DFT results

Compound & Space group & Theory & Refractive index at long wavelengths & Electronic permittivity & Refractive index at 589 nm & Birefringence at long wavelengths & Birefringence at 589 nm & Abbe number \\
\hline
BaOSSn & Pbcm & r2SCAN+rVV10 shifted to the HSE06 gap & 2.27 & 5.15 & 2.41 & 0.102 & 0.148 & 11 \\